{"formula": "HNMe2 adsorbed on bare TiN(111), ending in Ti", "case": "molecular adsorption, coverage 1.08 nm⁻²", "xc": "rev-vdW-DF2", "remark": "at best metastable, as a reacted form is lower in r2SCAN+rVV10", "shortest bond from adsorbate N to surface Ti [Å]": 2.30}